MgTi2O2(PO4)2 in P2_1/c, magnesium vacancy defect (Vac_{Mg})
functional: r²SCAN with HSE06 band edges
(2+/+) level relative to the valence band maximum: 0.96 eV
(2+/+) level's depth below the conduction band minimum: 4.11 eV
(-/2-) level relative to the valence band maximum: 1.88 eV
(-/2-) level's depth below the conduction band minimum: 3.19 eV

K3AlAs2 in P-1, hydrogen interstitial (H_{i})
functional: r²SCAN+rVV10 with HSE06 band edges
remark: further charges may be stable
(+/-) level relative to the valence band maximum: 0.39 eV
(+/-) level's depth below the conduction band minimum: 0.77 eV

orthorhombic strontium yttrate (SrY2O4) in Cmcm, yttrium-site manganese
functional: r²SCAN with HSE06 band edges
remark: further charges may be stable
(0/-) level relative to the valence band maximum: 2.97 eV
(0/-) level's depth below the conduction band minimum: 1.73 eV

CaMg3GeN4 in Cm, magnesium vacancy defect (Vac_{Mg}), site 2a: 0.79 0 0.15
functional: HSE06 hybrid DFT
(-/2-) level relative to the valence band maximum: 0.98 eV
(-/2-) level's depth below the conduction band minimum: 1.35 eV